{"compound": "Zn0.5Cd0.5TiO3", "space_group": "R-3", "system": "random alloy", "method": "HSE", "computed E_gap [eV]": 4.79}
{"compound": "B-type yttrium(III) oxide", "system": "substitutional N impurity at the O site, 2a (0, 0, 0)", "method": "r2SCAN with HSE06 band edges", "remark": "further charges may be stable", "no. of unpaired electrons for defect charge +3": 0.00, "no. of unpaired electrons for defect charge 0": 1, "no. of unpaired electrons for defect charge -1": 0.00}
{"compound": "MgNi3C", "space_group": "Pm-3m", "system": "neutral Ni vacancy, Ni-rich", "method": "r²SCAN", "formation energy of the unrelaxed defect [eV]": 1.25}
{"compound": "AgC2O2", "space_group": "P21/c", "method": "r2SCAN+rVV10", "volume [Å3/atom]": 11.8}
{"compound": "zinc-blende ZnS", "system": "Cu_i migration, 1+ charge state", "method": "r²SCAN", "remark": "this method missed its lab check", "ΔE_m for three-dimensional migration [eV]": 0.49}
{"compound": "Lu2O2(O2)", "space_group": "C2/m", "system": "substitutional N impurity at the O site, crystallographic site 4i, (x, y, z) = (0.4, 0, 0.55)", "method": "r2SCAN with HSE06 band edges", "ZPL energy for electron capture by the 0 charge state [eV]": 3.25, "lattice reorganization energy λ (e⁻ capture, initial q = 0) [eV]": 1.08, "mean phonon energy of the q → q − 1 electron-capture transition with q = 0 [meV]": 85, "lower bound on the Huang–Rhys factor S for electron capture in charge state 0": 12.7, "classical barrier height E_b for radiationless electron capture at defect charge 0 [eV]": 1.09, "photoluminescence peak energy for radiative recombination of a conduction-band electron with the defect in charge state 0 [eV]": 2.17}
{"compound": "AgIn3As2S2", "space_group": "P-4m2", "system": "(114) surface, ending in AgIn3As2S2 over AgIn3As2S2, from the bulk band edges", "method": "r2SCAN+rVV10", "VBM depth below vacuum [eV]": 5.31}
{"compound": "Ba2Mn2OSe2F2", "space_group": "I4/mmm", "system": "(001) facet, terminated by a half-occupied layer of Se, with Mn2O beneath, from the bulk band edges", "method": "HSE", "VBM depth below vacuum [eV]": 6.24}
{"compound": "bixbyite scandium(III) oxide", "system": "Na_i migration, 1+ charge state", "method": "r²SCAN", "ΔE_m for 3D migration [eV]": 1.57}
{"compound": "hexagonal lanthanum(III) oxide", "space_group": "P-3m1", "system": "oxygen divacancy (Va_O–Va_O)", "method": "PBE0", "remark": "v_O–v_O(+4) may not be converged", "pair binding energy (positive = bound) for Va_O (q = +2) + Va_O (q = +2) -> (Va_O-Va_O) (q = +4) [eV]": -0.81}
{"compound": "Na5VO5", "space_group": "Pbcm", "system": "(111) facet, terminated by a half-occupied layer of Na4O2, with 2 Na beneath, from the bulk band edges", "method": "r²SCAN", "VBM depth below vacuum [eV]": 3.54}
{"compound": "ordered Sn0.5Si0.5F3", "space_group": "Fm-3m", "system": "(111) facet, terminated by a half-occupied layer of Sn, with 3 F beneath, from the bulk band edges", "method": "r²SCAN", "E_vac − E_CBM [eV]": 2.23}
{"compound": "La5O2NS4", "space_group": "C2/m", "system": "vacant O site, Wyckoff position 4i (0.5, 0, 0.09), at the chemical potential limit that most favours the defect", "method": "r2SCAN with HSE06 band edges", "remark": "further charges may be stable", "formation energy for E_F in the middle of the band gap [eV]": -0.04}
{"compound": "CuGePS", "space_group": "R3m", "system": "substitutional Sb impurity at the Ge site", "method": "r2SCAN with HSE06 band edges", "no. of unpaired electrons for defect charge +1": 0.00, "no. of unpaired electrons for defect charge 0": 1}
{"compound": "WMoSe4", "space_group": "Cmm2", "system": "Re on W's site, in the growth that favours it most", "method": "r2SCAN+rVV10 with HSE06 band edges", "formation energy for E_F in the middle of the band gap [eV]": 0.63}
{"compound": "In2MoO6", "space_group": "P42/mnm", "system": "antisite In on the Mo sublattice, optimal growth conditions for forming the defect", "method": "r2SCAN with HSE06 band edges", "charge-state +1 formation energy (E_F at the VB maximum) [eV]": 5.88, "charge-state 0 formation energy (E_F at the VB maximum) [eV]": 5.28, "charge-state -1 formation energy (E_F at the VB maximum) [eV]": 6.25, "charge-state -2 formation energy (E_F at the VB maximum) [eV]": 7.24, "charge-state -3 formation energy (E_F at the VB maximum) [eV]": 8.63}